Simulation summary

We ran HISS on tetragonal CoCu₂RuTi₄ [P4mm, no. 99] and found that its total magnetic moment per atom is 0.21 μB/atom.
We ran DFT-LDA on a neutral Ru monovacancy in monoclinic FeP₄Ru [P2/m, no. 10] (24-atom cell, μ_i = μ_i(pure element)) (remark: doubtful: it includes the strain energy of another functional's geometry) and found that its energy of formation is 4.24 eV.
We ran GGA-PBEsol on a neutral Mn antisite on the In site (site 2 of 2) in tetragonal In₃MnPt₁₂ [P4/mmm, no. 123] (32-atom cell, μ_i = μ_i(pure element)) and found that its energy of formation is 0.40 eV.
When a neutral Mo monovacancy in triclinic MoN₃W₂ [P1, no. 1] (periodic cell with 36 atoms) is calculated with r2SCAN+SOC, the density of electronic states g(E) within roughly 0.4 eV on either side of the Fermi level is 0.447 states/eV per atom.
We ran r2SCAN+D4 on neutral interstitial Cd in orthorhombic Cd₂OS [Pnma, no. 62] (32-atom cell, μ_i = μ_i(pure element)) and found that its energy of formation is 2.10 eV.
When orthorhombic HfN₂TiZr₂ [Amm2, no. 38] is calculated with MACE-MPA-0 (machine-learned potential), the lowest zone-center optical phonon frequency (negative if imaginary) is 31.04 cm-1.
When tetragonal Cd₂GeP₄Si [I4̄, no. 82] is calculated with GGA-PBEsol, the reciprocal of the direction-averaged inverse hole effective mass is 0.232 mₑ, the G_VRH is 38.81 GPa, the VRH-averaged elastic modulus E is 100.0 GPa, the highest phonon frequency at q = 0 for the cell used in the calculation is 460.2 cm-1, the mixing enthalpy with respect to I4̄2d CdSiP₂ and I4̄2d CdGeP₂ is -0.047 meV per atom and the VRH Poisson's ratio is 0.288.
When SrNiH6 [R-3m] is calculated with GGA-PBEsol, the C13 is 25.60 GPa, the C33 is 63.66 GPa, the C44 is 24.63 GPa, the VRH Poisson's ratio is 0.240, the longitudinal acoustic velocity (polycrystalline average) is 4.619 km s⁻¹ and the transverse elastic wave velocity in the polycrystal is 2.702 km s⁻¹.
When Ni3ZnC [Pm-3m] is calculated with r2SCAN+SOC, the density of electronic states g(E) within roughly 0.4 eV on either side of the Fermi level is 0.681 states/eV per atom.
When the (10-10) surface of FeCo3Pd2 [P-3m1] (4.5 Å film) is calculated with r2SCAN meta-GGA, the total magnetic moment per atom is 1.59 μB/atom.
When a 2D sheet of monoclinic ordered HfS₀.₂Se₁.₈ [Cm, no. 8] (1-layer-thick film) is calculated with HSEsol, the computed direct gap E_g,dir is 1.398 eV.
When the (100) facet of orthorhombic AsTaTe [Immm, no. 71] (5.4 Å thick film) is calculated with HSE06 hybrid DFT (remark: doubtful: it includes the strain energy of another functional's geometry), the surface energy is 1.07 J/m^2.